DFT results

Sr4Ge2Bi5 in P2/m was studied in r2SCAN+rVV10, where its imaginary dielectric function ε$_2$ (interband only) at 0.5 eV equals 52, its imaginary dielectric function ε$_2$ (interband only) at 0.75 eV equals 34, its imaginary dielectric function ε$_2$ (interband only) at 1 eV equals 25, its imaginary dielectric function ε$_2$ (interband only) at 1.25 eV equals 20, its imaginary dielectric function ε$_2$ (interband only) at 1.5 eV equals 18 and its imaginary dielectric function ε$_2$ (interband only) at 2 eV equals 13.

Within DFT (r2SCAN), PtPdRh$_6$ in #123 is found to have an imaginary dielectric function ε$_2$ (interband only) at 3 eV of 15 and an imaginary dielectric function ε$_2$ (interband only) at 5 eV of 3.8.

Within DFT (r2SCAN), Zn$_3$Rh in #139 is found to have an imaginary dielectric function ε$_2$ (interband only) at 0.5 eV of 18, an imaginary dielectric function ε$_2$ (interband only) at 0.75 eV of 29, an imaginary dielectric function ε$_2$ (interband only) at 1 eV of 37, an imaginary dielectric function ε$_2$ (interband only) at 1.25 eV of 27, an imaginary dielectric function ε$_2$ (interband only) at 1.5 eV of 13 and an imaginary dielectric function ε$_2$ (interband only) at 2 eV of 10.

Within DFT (r2SCAN), NiH in Fm-3m is found to have an imaginary dielectric function ε$_2$ (interband only) at 3 eV of 6.7 and an imaginary dielectric function ε$_2$ (interband only) at 5 eV of 5.0.

Within DFT (r2SCAN), Fe$_3$ScSi$_2$ in #191 is found to have an imaginary dielectric function ε$_2$ (interband only) at 0.5 eV of 46, an imaginary dielectric function ε$_2$ (interband only) at 0.75 eV of 53, an imaginary dielectric function ε$_2$ (interband only) at 1 eV of 56, an imaginary dielectric function ε$_2$ (interband only) at 1.25 eV of 38, an imaginary dielectric function ε$_2$ (interband only) at 1.5 eV of 32 and an imaginary dielectric function ε$_2$ (interband only) at 2 eV of 21.

InCuSr$_2$ in #38 was studied in DFT (r2SCAN), where its imaginary dielectric function ε$_2$ (interband only) at 0.5 eV equals 41, its imaginary dielectric function ε$_2$ (interband only) at 0.75 eV equals 33, its imaginary dielectric function ε$_2$ (interband only) at 1 eV equals 18, its imaginary dielectric function ε$_2$ (interband only) at 1.25 eV equals 16, its imaginary dielectric function ε$_2$ (interband only) at 1.5 eV equals 18 and its imaginary dielectric function ε$_2$ (interband only) at 2 eV equals 6.7.

Within DFT (r2SCAN), Sr2Ag2Au in C2/m is found to have an imaginary dielectric function ε$_2$ (interband only) at 3 eV of 5.2 and an imaginary dielectric function ε$_2$ (interband only) at 5 eV of 3.9.

InPdMgSc in #216 was studied in DFT (r2SCAN), where its imaginary dielectric function ε$_2$ (interband only) at 3 eV equals 11 and its imaginary dielectric function ε$_2$ (interband only) at 5 eV equals 11.

Within DFT (r2SCAN), Y2NiN2 in I4/mmm is found to have an imaginary dielectric function ε$_2$ (interband only) at 0.5 eV of 19, an imaginary dielectric function ε$_2$ (interband only) at 0.75 eV of 25, an imaginary dielectric function ε$_2$ (interband only) at 1 eV of 39, an imaginary dielectric function ε$_2$ (interband only) at 1.25 eV of 16, an imaginary dielectric function ε$_2$ (interband only) at 1.5 eV of 8.7 and an imaginary dielectric function ε$_2$ (interband only) at 2 eV of 5.5.

Within DFT (r2SCAN), Ba2AgAu3Ga4 in P-4m2 is found to have an imaginary dielectric function ε$_2$ (interband only) at 3 eV of 6.2 and an imaginary dielectric function ε$_2$ (interband only) at 5 eV of 6.2.

Within DFT (r2SCAN), Ag$_6$YSi$_2$ in #123 is found to have an imaginary dielectric function ε$_2$ (interband only) at 3 eV of 8.5 and an imaginary dielectric function ε$_2$ (interband only) at 5 eV of 5.9.

CoZrSi$_2$ in #71 was studied in DFT (r2SCAN), where its imaginary dielectric function ε$_2$ (interband only) at 0.5 eV equals 40, its imaginary dielectric function ε$_2$ (interband only) at 0.75 eV equals 33, its imaginary dielectric function ε$_2$ (interband only) at 1 eV equals 26, its imaginary dielectric function ε$_2$ (interband only) at 1.25 eV equals 21, its imaginary dielectric function ε$_2$ (interband only) at 1.5 eV equals 15 and its imaginary dielectric function ε$_2$ (interband only) at 2 eV equals 19.

Within r2SCAN+rVV10, SrAs$_2$ in #62 is found to have an imaginary dielectric function ε$_2$ (interband only) at 3 eV of 11 and an imaginary dielectric function ε$_2$ (interband only) at 5 eV of 11.

Within DFT (r2SCAN), Sc3Ge2S in Immm is found to have an imaginary dielectric function ε$_2$ (interband only) at 3 eV of 11 and an imaginary dielectric function ε$_2$ (interband only) at 5 eV of 6.3.

Within DFT (r2SCAN), IrV$_2$Ti in #216 is found to have an imaginary dielectric function ε$_2$ (interband only) at 0.5 eV of 62, an imaginary dielectric function ε$_2$ (interband only) at 0.75 eV of 47, an imaginary dielectric function ε$_2$ (interband only) at 1 eV of 39, an imaginary dielectric function ε$_2$ (interband only) at 1.25 eV of 33, an imaginary dielectric function ε$_2$ (interband only) at 1.5 eV of 36 and an imaginary dielectric function ε$_2$ (interband only) at 2 eV of 33.

Ca2IrPdN in P4/mmm was studied in DFT (r2SCAN), where its imaginary dielectric function ε$_2$ (interband only) at 3 eV equals 5.3 and its imaginary dielectric function ε$_2$ (interband only) at 5 eV equals 3.5.